DFT-r2SCAN predicts that the neutral magnesium vacancy (V_Mg) in Mg₂Pt₆B (#225) has a vacancy-induced change in total magnetic moment of 0.00 Bohr magnetons.
DFT-r2SCAN predicts that the neutral calcium vacancy (V_Ca) in Sr₄CaSi₃ (#140) has a vacancy-induced change in total magnetic moment of 0.00 Bohr magnetons.
DFT-r2SCAN predicts that a neutral N vacancy in Ta2VN5 (Cmcm) has a vacancy-induced change in total magnetic moment of 3 Bohr magnetons.
DFT-r2SCAN predicts that the neutral terbium vacancy (V_Tb) in Tb₃H₅Se₂ (#194) (remark: 4f moments left out) has a vacancy-induced change in total magnetic moment of 0.00 Bohr magnetons.
DFT-r2SCAN gives the neutral nitrogen vacancy (V_N) in Zn₃Si₈N₁₀ (#11) a vacancy-induced change in total magnetic moment of 0.15 Bohr magnetons.
DFT-r2SCAN predicts that the neutral nitrogen vacancy (V_N) in Li₈Hf₃TiN₈ (#2) has a vacancy-induced change in total magnetic moment of 1 Bohr magnetons.
DFT-r2SCAN predicts that a neutral Ti vacancy in LuScTi4Ni8Pd10 (P4mm) has a vacancy-induced change in total magnetic moment of 0.00 Bohr magnetons.
DFT-r2SCAN predicts that the neutral gallium vacancy (V_Ga) in LiSc₃Rh₈Ga₄ (#221) has a vacancy-induced change in total magnetic moment of 0.00 Bohr magnetons.
DFT-r2SCAN gives the neutral oxygen vacancy (V_O) in SrLaScZrO₆ (#7) a vacancy-induced change in total magnetic moment of 0.00 Bohr magnetons.
DFT-HSE06 gives the neutral tellurium vacancy (V_Te) in Be₉Zn₃As₄Te₆ (#21) a vacancy-induced change in total magnetic moment of 0.00 Bohr magnetons.
DFT-r2SCAN gives the neutral niobium vacancy (V_Nb) in Na₃Sr₂NbO₆ (#70) a vacancy-induced change in total magnetic moment of 3 Bohr magnetons.
r²SCAN+D4 predicts that the neutral nitrogen vacancy (V_N) in PtTh₂N₂ (#164) has a vacancy-induced change in total magnetic moment of 0.00 Bohr magnetons.
r²SCANh predicts that the neutral oxygen vacancy (Vac_O) in Li₄Be₃V₃O₁₂Cl (#218) has a vacancy-induced change in total magnetic moment of 0.00 Bohr magnetons.
DFT-r2SCAN predicts that the neutral oxygen vacancy (V_O) in SnTa₂TeO₁₀ (#1) has a vacancy-induced change in total magnetic moment of 0.00 Bohr magnetons.
DFT-r2SCAN gives the neutral platinum vacancy (V_Pt) in Pt₂Bi₃ (#148) a vacancy-induced change in total magnetic moment of 0.00 Bohr magnetons.
DFT-r2SCAN predicts that the neutral oxygen vacancy (V_O) in SrLa₃Al₂Ir₂O₁₂ (#1) has a vacancy-induced change in total magnetic moment of -0.21 Bohr magnetons.